First-principles data

Compound	Theory	Remark	Static dielectric constant
amorphous Si64Ca29La7 oxide	r²SCAN	a learned potential made the glass	7.633
amorphous (ZrO₂)₀.₈₆₄(Al₂O₃)₀.₁₃₆	r²SCAN	a learned potential made the glass	20.441
amorphous La56Al30Hf14 oxide	r²SCAN	a learned potential made the glass	19.970
amorphous (HfO₂)₀.₆₃₃(TiO₂)₀.₂₅₆(Y₂O₃)₀.₁₁₁	r²SCAN	a learned potential made the glass	21.748
amorphous Ge₃₈Se₃₄S₂₈	r²SCAN	a learned potential made the glass	9.635
amorphous In₁₂Ge₂₃Se₆₅	r²SCAN	a learned potential made the glass	10.265
amorphous (In₂O₃)₀.₆₅₃(SnO₂)₀.₃₄₇	r²SCAN	a learned potential made the glass	15.657
amorphous Hf57Si26Al17 oxide	r²SCAN	a learned potential made the glass	12.106
amorphous Hf₀.₆₈La₀.₃₂O₀.₇₅₄N₀.₇₂₄	r²SCAN	a learned potential made the glass	23.684
amorphous (SnO₂)₀.₈₅₁(Ga₂O₃)₀.₁₄₉	r²SCAN	a learned potential made the glass	13.544
amorphous (Nb₂O₅)₀.₆₁₁(Ta₂O₅)₀.₁₅₉(TiO₂)₀.₂₃	r²SCAN	a learned potential made the glass	22.971
amorphous Ge₃₆As₃₀Se₃₄	r²SCAN	a learned potential made the glass	18.491